Calculations on SiCl4 adsorbed on bare Mo(110) (coverage 0.89 per nm², reacted: split into SiCl (on Mo) and 3 × Cl (on Mo), 3 Si-Cl bonds opened) with rev-vdW-DF2 (remark: the same calculation in r2SCAN+rVV10 missed its lab check; other products may be lower) yield an adsorption energy with surface reaction, referenced to the gas-phase molecule (exothermic negative) of -5.70 eV.
With r2SCAN + Landauer transport, we obtain for C at the asymmetric 52.2° grain boundary (3 -4 0)/(2 -11 10) (Σ75) in fcc Rh (lowest arrangement found, 5.54 solute atoms per nm²) (remark: this method missed its lab check on pure metals' clean boundaries; the solute changed the boundary's structure; a lower structure may exist) an additional specific resistance due to the solute of 0.099 fΩ m², a specific resistance of 0.513 fΩ m², a mean electron reflection probability for incidence from the (3 -4 0) grain of 54.6 %, a mean electron reflection probability for incidence from the (2 -11 10) grain of 54.2 % and a specific Landauer conductance (per unit area) of 1.061 ×10¹⁵ S/m².
Calculations on the reaction Et2S → C2H5S* + C2H5* (Et2S = diethyl sulfide) on clean Ru(0001) (surface cell area 1.01 nm², p = 10 Pa) with transition-state theory on optB88-vdW//r2SCAN+rVV10 (remark: r2SCAN+rVV10 missed its lab check on sticking probabilities; a lower path may exist; with estimated vibrations) yield a common logarithm of the forward reaction rate coefficient (per second, from the adsorbed state) at 250 °C of 5.0.
Calculations on an O atom (bonded to 3 In; 3.74 Å from the defect) at interstitial H (charge -1; as a hydroxyl; nearest metals Zn at 2.3 Å, In at 2.5 Å, In at 2.6 Å, In at 3.0 Å and Ga at 3.5 Å) in a-InGaZnO4 (low density, 5.53 g/cc) with DFT (r2SCAN) (remark: such values missed their lab check; a learned potential made the glass; metals trap two of the electrons, and in HSE06 such forms are almost never as stable as charge +1; includes a lasting rearrangement of the glass) yield a NQCC C_Q for ¹⁷O of 4.60 MHz and an asymmetry parameter η of the electric field gradient tensor of 0.31.
With r2SCAN+rVV10, we obtain for the reaction [C4H11O2Si]* + Mo(CO)6 → [C4H11O2Si]Mo(CO)5* + CO at a full inhibitor layer of butyltrihydroxysilane (bound by Si(nBu)(OH)3 + H* → SiC4H11O2* + H2O; 2.8 per nm²), less one molecule per cell, on OH-terminated amorphous SiO2 (4.1 OH nm⁻²) (in-plane cell area 1.45 nm²) (remark: not checked against measurements; one patch of a glass that a learned potential made; the slab has a lower form) a ΔETS (vs. separated reactants) of 0.55 eV, an energy barrier with respect to the adsorbed state of 1.35 eV, a reaction energy with the products still adsorbed, referenced to the separated reactants of 0.16 eV and a ΔE, separated reactants → separated products of 0.17 eV.
Calculations on initially bare rutile SnO2(110), after adsorbing 4.7 HCl per nm² (1.29 nm² cell) with r2SCAN+rVV10 (remark: from a provisional projection; sensitive to the slab's thickness) yield a mean ICOHP per H-O bond, added H with 1 O neighbors of -8.90 eV and an average H–O ICOBI of added H atoms coordinated to 1 O of 0.73.
Calculations on the reaction O-[C3H9Si]* + MoO2Cl2 → O-MoOCl2(O[C3H9Si])* at a full inhibitor layer of (dimethylamino)trimethylsilane (bound by SiMe3(NMe2) + H* → SiC3H9* + C2H7N; 2.5 per nm²), less one molecule per cell, on amorphous HfO2 with 6.7 OH per nm² (1.19 nm² cell, gas at 10 Pa) with transition-state theory on optB88-vdW//r2SCAN+rVV10 (remark: not checked against measurements; one patch of a glass that a learned potential made; with estimated vibrations) yield a common logarithm of the forward reaction rate coefficient (per second, from the adsorbed state) at 400 °C of -2.2.
Calculations on a Te-for-O substitution (Te_O) in β-Ga2O3 (oxygen site having 3 gallium neighbours, mean distance 1.91 Å, excess of spin-up over spin-down worth 1 μB at charge +3 and 0 μB at charge +2) with hybrid DFT (HSE06) (remark: one charge is never the lowest (negative U); the host also self-traps holes; such barriers missed their lab check, and real ones can be far lower) yield a classical thermal barrier for hole capture from the 1D configuration-coordinate model, starting charge state +2 of 0.06 eV and a Marcus hole-capture barrier, q = +2 of 0.04 eV.